DFT results

DD-r2SCAN run on α-quartz SiO2 [P3221, #154], arsenic substitutional on oxygen, total magnetic moment 0 μB for q = +1 and 1 μB for q = 0 (remark: the spin is unsure; a lower electronic state was found; a lower state was found) finished: mass-weighted displacement ΔQ between charge states +1 and 0 = 2.83 amu^½ Å, maximum ionic displacement between the +1 and 0 charge states = 0.24 Å
HSE06 run on β-Si3N4, aluminum substitutional on silicon, total magnetic moment 1 μB for q = 0 and 0 μB for q = -1 finished: mass-weighted displacement ΔQ between charge states 0 and -1 = 1.10 amu^½ Å, maximum ionic displacement between the 0 and -1 charge states = 0.11 Å
DD-r2SCAN run on wurtzite GaN [P63mc, #186], hydrogen in an interstitial position, total magnetic moment 1 μB for q = 0 and 0 μB for q = -1 (remark: one charge is never the lowest (negative U)) finished: mass-weighted displacement ΔQ between charge states 0 and -1 = 2.21 amu^½ Å, maximum ionic displacement between the 0 and -1 charge states = 0.23 Å
DD-r2SCAN run on monoclinic HfO2 [P21/c, #14], molybdenum in an interstitial position, spin magnetic moments of 0 and 1 μB in charge states 0 and -1, respectively, metastable in charge state 0 finished: mass-weighted displacement ΔQ between charge states 0 and -1 = 5.79 amu^½ Å, maximum ionic displacement between the 0 and -1 charge states = 0.44 Å
HSE06 run on Si-I, gold in an interstitial position, total magnetic moment 0 μB for q = +1 and 1 μB for q = 0 (remark: one charge is never the lowest (negative U)) finished: mass-weighted displacement ΔQ between charge states +1 and 0 = 16.43 amu^½ Å, maximum ionic displacement between the +1 and 0 charge states = 1.14 Å
HSE06 run on extra O atom at an interstitial site near the amorphous SiO2/amorphous InGaZnO4 interface, amorphous SiO2 layer, 1.6 Å away from interface 2, bonded to 2 oxygen when the charge is +2 and to 2 silicon when it is -2 (remark: one site in one model; a metastable level; the defect moves or rebonds away from this site; not converged with the cell's size; this method missed its lab check; includes rebonding) finished: mass-weighted displacement ΔQ between charge states 0 and -1 = 20.0 amu^½ Å
HISS run on zinc-blende GaAs [F-43m], interstitial Ir, net spin 2 μB at charge +1 and 1 μB at charge 0, in a metastable form at charge +1 (remark: the spin is unsure) finished: mass-weighted displacement ΔQ between charge states +1 and 0 = 5.49 amu^½ Å, maximum ionic displacement between the +1 and 0 charge states = 0.33 Å
HSE06 run on an O vacancy near the interface of SiO2 on the polar faces of 4H-SiC, 5.0 Å into the amorphous SiO2 from interface 1, the Si face, (0001), of 4H-SiC against SiO2, at a site bonded to 2 Si (remark: one site in one model; one charge is only metastable; this method missed its lab check; includes rebonding) finished: mass-weighted displacement ΔQ between charge states +2 and 0 = 13.3 amu^½ Å
r2SCAN run on InGaZnO4 (indium gallium zinc oxide) [P2/m, #10], rhodium substitutional on gallium, ordered cation arrangement, net magnetization 2 μB (q = 0), 1 μB (q = -1) (remark: one charge would lose its carrier to a band) finished: mass-weighted displacement ΔQ between charge states 0 and -1 = 4.03 amu^½ Å, maximum ionic displacement between the 0 and -1 charge states = 0.26 Å
HISS run on α-Al2O3 [R-3c, #167], gold in an interstitial position, spin magnetic moments of 0 and 1 μB in charge states +1 and 0, respectively, metastable in charge state +1 (remark: one charge is never the lowest (negative U)) finished: mass-weighted displacement ΔQ between charge states +1 and 0 = 3.69 amu^½ Å, maximum ionic displacement between the +1 and 0 charge states = 0.22 Å
DD-r2SCAN run on monoclinic Ga2O3, native gallium interstitial, total magnetic moment 1 μB for q = +2 and 0 μB for q = +1 (remark: one charge is never the lowest (negative U)) finished: mass-weighted displacement ΔQ between charge states +2 and +1 = 2.85 amu^½ Å, maximum ionic displacement between the +2 and +1 charge states = 0.23 Å
r2SCAN run on 3C-SiC, nickel substitutional on silicon, total magnetic moment 0 μB for q = +2 and 1 μB for q = +1 finished: mass-weighted displacement ΔQ between charge states +2 and +1 = 0.64 amu^½ Å, maximum ionic displacement between the +2 and +1 charge states = 0.05 Å